Calculated properties

Task: estimate the HSE06 result for Ni4AgGa (space group No. 65).
Answer: compression modulus 171 GPa

Task: estimate the OFR2 result for CeNi (space group No. 166).
Answer: electronic DOS in a window of about ±0.2 eV centered on the Fermi energy 1.730 states/eV per atom, average Fermi velocity 2.609 10⁵ m/s and energy per atom referenced to the Cmcm structure 444.5 meV atom⁻¹